PBE+D3(BJ) run on SrBiO₂Cl (Cmcm), (100) facet, 5.7 Å slab finished: electron affinity = 3.83 eV
r2SCAN meta-GGA run on TaSnS₄, Bi substituting for Ta in a sheet, site fraction 1/6 finished: unit-cell edge length a = 3.634 Å, b-axis lattice constant = 6.461 Å, separation of the outermost nuclei along the surface normal = 3.232 Å, mean distance between the dopant and its 6 nearest neighbours = 2.768 Å, change in the in-plane area per atom = 1.810 %
r2SCAN meta-GGA run on Ru₅Rh (C2/m), (100) facet, 6.5 Å slab finished: average DOS within approximately ±0.2 eV of the Fermi level = 0.954 states/eV per atom
PBE0 run on InVO4 (Cmcm) finished: calculated widest band gap in the vicinity of the Fermi level = 5.239 eV, calculated energy gap between occupied and unoccupied states = 5.239 eV